low-density non-crystalline InGaZnO4 (mass density 5.24 g/cm³), H atom (neighbours Ga at 1.52 Å (which has 3 O), Zn at 1.94 Å (4 O); nearest O at 2.05 and 2.73 Å) at an O vacancy holding one H (charge -1; as H on metal; the missing O was bonded to 1 In, 2 Ga and 1 Zn; nearest metals Zn at 1.6 Å, In at 2.0 Å, Ga at 2.3 Å, In at 3.2 Å and Ga at 3.4 Å) | HSE06 on r2SCAN geometries (remark: such values missed their lab check, which had only other elements; a learned potential made the glass; it may ionize in a larger cell; metals trap two of the electrons, and in HSE06 such forms are almost never as stable as charge +1) | ²H C_Q 0.085 MHz | EFG asymmetry parameter η 0.21